According to DFT-r2SCAN, TaCN3 [R-3c] has a calculated density of 8.08 g/cm3 and a cohesive energy of the solid of 6.42 eV per atom.
According to DFT-r2SCAN, Sc5Ir3 (0001) [P6_3/mcm] (remark: on (0001), C next to Sc, H to Ir) has a r2SCAN dissociative adsorption energy of CH4 (adjacent fragments) of -0.47 eV.
According to DFT-r2SCAN, TaRuSi (112) [Pnma] has a specific surface energy of 2.4 J m-2.
At the DFT-r2SCAN level, PaCoSn [F-43m] shows a K_0 of 134 GPa.
At the DFT-r2SCAN level, neutral V_Se in Fr2Pd3Se4 [Fmmm] shows a M_tot(with vacancy) − M_tot(pristine) of 0.00 μ_B.
According to DFT-r2SCAN, ordered Mg1.5Hg0.5Pt3Ga [I4/mmm] has an enthalpy of formation of -0.7 eV per atom.
At the DFT-HSE06 level, Ca2Ta2O7 [Fd-3m] shows a calculated direct band gap of 3.79 eV.
According to r2SCAN+rVV10, InHf3S6 [C2/m] has an enthalpy of formation of -1.6 eV per atom.
At the r2SCAN+rVV10 level, AgCd2GaTe4 [I-42m] shows a net magnetic moment μ of 0.0 μB/atom.
According to r2SCAN+U, Ni13IrO14 [R-3] has a largest local moment of 1.66 μ_B, a magnetization of 0.04 T, a magnitude of the spin polarization at the Fermi level of 100 % and an energy gain of the FM state over the most stable alternative spin configuration of -75 meV per magnetic atom.
According to r2SCAN+rVV10, ordered W0.5Mo0.5SeS [P3m1] has an enthalpy of formation of -0.8 eV per atom.
At the DFT-r2SCAN level, Y2In12Sn10PTe23 (010) [Imm2] shows a r2SCAN-calculated energy of nondissociative adsorption of H2O of -0.90 eV.